Q: What does DFT-HSE06 give for a Zr–vacancy defect pair (ZrSi–VO) in alpha-quartz silica (charge -1, spin 1/2, about C1 symmetry, nucleus: O with 2 Si at 1.61 to 1.62 Å, 3.55 Å from the atom with the most spin)?
A: The principal ¹⁷O hyperfine value (smallest in size) is -9.86 MHz, the principal ¹⁷O hyperfine value (middle in size) is -9.94 MHz, the principal ¹⁷O hyperfine value (largest in size) is -12.2 MHz and the core-polarization part of the isotropic ¹⁷O hyperfine coupling is 0.28 MHz.

Q: What does DFT-HSE06 give for a C-for-O substitution (CO) in monoclinic hafnium oxide (space group P2₁/c, #14) (charge +3, spin 1/2, on the O site with 3 Hf at a mean 2.08 Å, about C1 symmetry, nucleus: O with 1 C at 1.40 Å and 3 Hf at 2.19 to 2.60 Å, 1.4 Å from the atom with the most spin)?
A: The principal ¹⁷O hyperfine value (smallest in size) is 3.47 MHz, the principal ¹⁷O hyperfine value (middle in size) is 6.65 MHz, the principal ¹⁷O hyperfine value (largest in size) is -41.7 MHz and the core-polarization part of the isotropic ¹⁷O hyperfine coupling is 11.3 MHz.